DFT results

Crystal; Symmetry; Case; Functional; Surface energy [J/m²]
Hf5Sn2; C2/m; (20-3) surface; r2SCAN; 1.63
Ni27GaSi26; Pm-3m; (111) surface, no spin; r2SCAN; 0.70
Ga3(BN4O12)(NO2)4(NO3)12; I-4; (100) surface; r2SCAN+rVV10; 0.22
cation-ordered rock-salt Li3NbO4(100) surface; -; -; r2SCAN; 0.70